Computed values

OH adsorbed on Br-precovered Mo(321) with 6.3 Br atoms per nm² (surface cell area 1.11 nm²) was studied in rev-vdW-DF2, where its smallest bond length between O of the adsorbate and Mo of the surface equals 2.05 Å and its O–H bond length in the adsorbate equals 0.97 Å.